Computed values

formula, space group, case, theory, remark, me* [m0], observed
BaScAgSe3, P21/m, +1.6% biaxial strain in the (001) plane, PBEsol, -, 0.52, -
Ca3TeO6, R-3, -, r2SCAN, -, 0.53, -
PCl5, P4/nmm, -, LDA, -, 0.55, -
PbH3BCl5NSi, "P2_1/m, no. 11", -, r2SCAN+D3(BJ), -, 1.11, -
C6H4F4Br2N2, "P-1, no. 2", -, rVV10, doubtful, 5.38, -
CSe2, Pa-3, -, HSE06, -, 1.63, -
elpasolite Cs2NaYBr6, -, -, LDA, -, 1.00, -
BaHfSb2O8, "C2/m, no. 12", at the lattice parameters of BaHfAs2O8, mBEEF, -, 0.53, -
C10H9BrClNO2, "P2_1, no. 4", under 8 GPa, r2SCAN+rVV10+SOC, doubtful: the cell isn't fully relaxed, 2.01, -
K2CaPbI6, "Fm-3m, no. 225", -, HSE06, -, 0.33, -
delafossite InAgO2, -, -, r2SCAN, -, 0.31, -
Ca2AuP, "R3m, no. 160", -, WC, -, 0.46, -
Ba4SrO5, I4/m, -, PBEsol, doubtful, 0.51, -
C8H6S2, "P2_1/c, no. 14", "+1.5% [001] uniaxial strain, lateral dimensions fixed", HLE17, -, 3.88, -
Cd2GeSiN4, "I-4, no. 82", -, r2SCAN, -, 0.22, -
Rb2HfCl4Br2, "C2/m, no. 12", at the lattice parameters of Cs2HfCl4Br2, r2SCAN, doubtful, 2.11, -
C6H8Cl6Cu2N4, "P-1, no. 2", ε_biax = -0.8% in the (001) plane, rVV10, not the ground state; doubtful: the gap is so narrow that the bands may be inverted, 2.63, -
Rb3KCu2Sb2, "Pm, no. 6", -, r2SCAN, -, 0.45, -
CsY2TlTe4, P-6m2, -, WC, -, 0.48, -
C7H10O5, "P2_1, no. 4", -, GLLB-SC, -, 4.76, -
Cr3MnO8, "Cm, no. 8", -, HSE06, -, 0.64, -
boron phosphide, "P6_3/mmc, no. 194", ε_biax = -1.5% in the (0001) plane, r2SCAN, -, 0.38, "unstrained BP (zincblende, F-43m): electron mass = 0.67 m_e (300 K)"
GeBi2Sb2Se7, "P-3m1, no. 164", -, r2SCAN, -, 0.17, -
Cs3KRb2Te6, "Imm2, no. 44", -, r2SCAN, -, 0.32, -